## Nd2LuGa5O12 (I-42d)
r2SCAN meta-GGA results
density ρ: 6.95 g/cm³
decomposition energy (negative if stable): 2 meV per atom

## CaSb2Te4 (R-3m)
r²SCAN+rVV10 results
density ρ: 5.70 g/cm³
decomposition energy (negative if stable): 42 meV per atom
atomisation energy per atom: 3.13 eV atom⁻¹

## NiTa2O6 (P321)
r²SCAN+U results
density ρ: 8.70 g/cm³
decomposition energy (negative if stable): -34 meV per atom

## CaO2 (I4/mmm)
r2SCAN meta-GGA results
density ρ: 3.33 g/cm³
decomposition energy (negative if stable): 80 meV per atom
atomisation energy per atom: 4.67 eV atom⁻¹
measured: density 3.23 g/cm³

## Li5CaLaTe2 (P4/nmm)
r2SCAN meta-GGA results
density ρ: 3.29 g/cm³
decomposition energy (negative if stable): 71 meV per atom
atomisation energy per atom: 2.81 eV atom⁻¹
Fermi-level density of states: 0.42 per eV per atom

## Co17P8 (Fm-3m)
r2SCAN meta-GGA results
density ρ: 7.56 g/cm³
decomposition energy (negative if stable): 69 meV per atom
atomisation energy per atom: 4.67 eV atom⁻¹
Fermi-level density of states: 0.29 per eV per atom

## Cs2TiSnW2O8(AsO4)2 (Pm)
r2SCAN meta-GGA results
density ρ: 4.56 g/cm³
decomposition energy (negative if stable): 42 meV per atom
atomisation energy per atom: 5.30 eV atom⁻¹

## CaNd3Sc4Te8 (R3m)
r2SCAN meta-GGA results
density ρ: 6.02 g/cm³
decomposition energy (negative if stable): 103 meV per atom
Fermi-level density of states: 0.34 per eV per atom

## Ru2GaP (P21)
r2SCAN meta-GGA results
density ρ: 9.18 g/cm³
atomisation energy per atom: 5.16 eV atom⁻¹
Fermi-level density of states: 0.083 per eV per atom

## BaSrHgSn (Amm2)
r2SCAN meta-GGA results
density ρ: 6.06 g/cm³
decomposition energy (negative if stable): 102 meV per atom
atomisation energy per atom: 2.54 eV atom⁻¹
Fermi-level density of states: 0.94 per eV per atom

## SmBiAl2Mo2O12 (P2_1)
r2SCAN meta-GGA results
density ρ: 6.44 g/cm³
decomposition energy (negative if stable): 45 meV per atom

## SnBiSb2 (R3m)
r2SCAN meta-GGA results
density ρ: 7.41 g/cm³
decomposition energy (negative if stable): 44 meV per atom
atomisation energy per atom: 2.63 eV atom⁻¹
Fermi-level density of states: 0.44 per eV per atom